DFT results

[r²SCAN] PdIn in Fm-3m: mass per unit volume = 9.19 g/cm3, E_hull (compound itself excluded from the hull) = 251 meV/atom, cohesive energy Ec = 3.57 eV per atom, total DOS at the Fermi energy = 0.37 per eV per atom
[PBEsol+DMFT at 600 K, paramagnetic] RbMn2AsS in I4mm, double counting: following, kelvin: 600: band gap of the paramagnetic state from DMFT = 1.5 eV, largest PM-state long-lived site magnetic moment along one axis calculated with DMFT = 4.6 μ_B, maximum DMFT instantaneous local moment √⟨m_z²⟩ = 4.64 μ_B